DFT results

ωB97X-D3(BJ) run on reactant complex of the gas-phase reaction Si(CH3)2(N(CH3)2)2 + Si(OH)2(OSiH3)2 → Si(CH3)2(N(CH3)2)(OSi(OH)(OSiH3)2) + HN(CH3)2, singlet; second reactant: a molecular model of a geminal silanol; surface modeled: silica finished: H-N internuclear distance for the bond formed in going from reactants to products = 1.83 Å, Mayer bond order of the H–N bond formed in the reaction = 0.09